Calculated properties

At the MACE-MPA-0 (machine-learned potential) level, a substitutional gold impurity (Au_Ru) in hexagonal close-packed Ru (1 out of 36) shows an energy of substitution of 1.52 eV.